Computed values

With HSE06, we obtain for Se on As's site next to a vacancy of Ga in zinc-blende GaAs in F-43m (in its lowest form at each charge) (remark: the spin is unsure; it may have changed its form) a defect level (0/-1) above E<sub>v</sub> with -2% biaxial strain in the (001) plane, in the energetically preferred orientation of 0.145 eV.